Computed values

Cs4 O6 Rb1 Re1 (#12) by r2SCAN meta-GGA => electron effective mass 0.93 mₑ
Ba2 Cr1 Lu1 O6 (#225) by r2SCAN+U => electron effective mass 2.50 mₑ
S1 Se1 Y1 (#71) by r2SCAN meta-GGA => electron effective mass 0.28 mₑ
Cd1 Cl2 F2 Rb2 (#139) by r2SCAN+rVV10 => electron effective mass 0.49 mₑ
Ce1 K3 S6 U2 (#12) by r2SCAN+rVV10 => electron effective mass 0.37 mₑ
Np1 Rb2 Se3 (#12) by r2SCAN+rVV10 => electron effective mass 33.00 mₑ
Ba1 Br1 O2 Tl1 (#63) by r2SCAN meta-GGA => electron effective mass 0.58 mₑ
Au2 P1 Rb4 Sb1 (#38) by r2SCAN+rVV10 => electron effective mass 0.42 mₑ
C$_{24}$H$_{38}$Si$_{2}$ (#2) by r2SCAN+rVV10 => electron effective mass 5.30 mₑ
C14H34B18CoOS4 (P1) by r2SCAN+rVV10 => electron effective mass 5.40 mₑ
F6 Ge1 Mn1 (#148) by r2SCAN+U => electron effective mass 0.60 mₑ
Cu1 O6 Po1 Ra2 (#139) by r2SCAN meta-GGA => electron effective mass 0.45 mₑ